With r²SCAN, we obtain for orthorhombic CdBeSSe (Pmn21, orthorhombic) (+1.6% biaxial strain parallel to (001)) an energy relative to the unstrained structure of 4.449 meV per atom and an average in-plane normal stress (+ tensile, − compressive) of 2.090 GPa.
Calculations on trigonal ordered In0.5Al0.5N (P3m1, trigonal) (-1% biaxial strain parallel to (11-20)) with r²SCAN yield an energy relative to the unstrained structure of 2.843 meV per atom and an average in-plane normal stress (+ tensile, − compressive) of -3.327 GPa.
Calculations on rhombohedral MoSTe (R3m, rhombohedral) (+2% biaxial strain parallel to (0001)) with PET-OMAD-S+D3(BJ) (machine-learned potential) yield an energy relative to the unstrained structure of 12.07 meV per atom and an average in-plane normal stress (+ tensile, − compressive) of 4.907 GPa.
With PET-OMat-S (machine-learned potential), we obtain for orthorhombic ordered Ga0.75Al0.25N (Amm2, orthorhombic) (-1.5% uniaxial strain parallel to [001]) an energy relative to the unstrained structure of 1.435 meV per atom and a uniaxial stress (tension positive) of -2.605 GPa.
Calculations on monoclinic Mg2ZnCdTe4 (Pm, monoclinic) (-2.4% biaxial strain parallel to (001)) with r²SCAN yield an energy relative to the unstrained structure of 7.755 meV per atom and an average in-plane normal stress (+ tensile, − compressive) of -1.589 GPa.
With PET-OMat-S (machine-learned potential), we obtain for KAgF2 (P63/mmc) (+3% biaxial strain in the (11-20) plane) an energy relative to the unstrained structure of 5.912 meV per atom and an average in-plane normal stress (+ tensile, − compressive) of 1.768 GPa.
With GGA-PBEsol, we obtain for tetragonal MgZnGeS4 (I-4, tetragonal) (+2.4% uniaxial strain parallel to [110]) an energy relative to the unstrained structure of 2.227 meV per atom and a uniaxial stress (tension positive) of 1.386 GPa.
Calculations on AuPS2 (Cm) (+1.6% uniaxial strain along [001]) with r2SCAN+D3(BJ) yield an energy relative to the unstrained structure of 0.887 meV per atom and a uniaxial stress (tension positive) of 0.830 GPa.
With r²SCAN, we obtain for rutile GeO2 (P42/mnm, tetragonal) (+1.6% uniaxial strain parallel to [001]) an energy relative to the unstrained structure of 3.065 meV per atom and a uniaxial stress (tension positive) of 7.015 GPa.
With r2SCAN+rVV10, we obtain for rhombohedral CoPdGe4 (R-3m, rhombohedral) (-2% biaxial strain parallel to (0001)) (remark: doubtful) an energy relative to the unstrained structure of 0.886 meV per atom.
With SevenNet-l3i5 (machine-learned potential), we obtain for rhombohedral In2Al3As3P2 (R3m, rhombohedral) (-0.5% biaxial strain parallel to (0001)) an energy relative to the unstrained structure of 0.497 meV per atom and an average in-plane normal stress (+ tensile, − compressive) of -0.644 GPa.
With vdW-DF2, we obtain for HfZrS3Te (Cm) (+1.5% biaxial strain in the (100) plane, other dimensions held) an energy relative to the unstrained structure of 4.335 meV per atom and an average in-plane normal stress (+ tensile, − compressive) of 1.727 GPa.